{"formula": "TaW2S6", "sg": "Cm", "case": "+0.8% axial strain in the [010] direction", "xc": "GAM", "near-Fermi-level density of states (DOS, window half-width ≈ 0.2 eV) [states/eV per atom]": 0.301}
{"formula": "PdNiPtSi2", "sg": "Pmc21", "case": "+1.2% biaxial strain in the (100) plane", "xc": "PBEsol", "near-Fermi-level density of states (DOS, window half-width ≈ 0.2 eV) [states/eV per atom]": 0.158, "E(ε) − E(0) [meV atom⁻¹]": 2.401, "mean in-plane stress (negative in compression) [GPa]": 2.441}
{"formula": "1T-tantalum(IV) sulfide", "case": "uniaxially strained by +2% along [11-20], zero transverse strain", "xc": "HSE06+D3(BJ)", "near-Fermi-level density of states (DOS, window half-width ≈ 0.2 eV) [states/eV per atom]": 0.413, "average vF [10⁵ m/s]": 6.718}
{"formula": "AuRh7", "sg": "Fm-3m", "case": "+2.4% axial strain in the [110] direction", "xc": "r2SCAN", "near-Fermi-level density of states (DOS, window half-width ≈ 0.2 eV) [states/eV per atom]": 1.622, "E(ε) − E(0) [meV atom⁻¹]": 7.539, "uniaxial stress (+ tensile, − compressive) [GPa]": 6.809}
{"formula": "TiC", "sg": "P-6m2", "case": "on the lattice of MoC", "xc": "GW (G0W0@PBEsol)", "near-Fermi-level density of states (DOS, window half-width ≈ 0.2 eV) [states/eV per atom]": 0.185}
{"formula": "PdRu6", "sg": "R-3m", "xc": "r2SCAN+rVV10", "near-Fermi-level density of states (DOS, window half-width ≈ 0.2 eV) [states/eV per atom]": 1.085}
{"formula": "AgAl2S4", "sg": "P-42m", "case": "+1.5% (001) biaxial strain, out-of-plane dimension fixed", "xc": "HSE06", "near-Fermi-level density of states (DOS, window half-width ≈ 0.2 eV) [states/eV per atom]": 0.533, "E(ε) − E(0) [meV atom⁻¹]": 3.565, "mean in-plane stress (negative in compression) [GPa]": 1.564}
{"formula": "CTe2", "sg": "Cmce", "case": "at 4 GPa", "xc": "r2SCAN+D3(BJ)", "near-Fermi-level density of states (DOS, window half-width ≈ 0.2 eV) [states/eV per atom]": 0.141}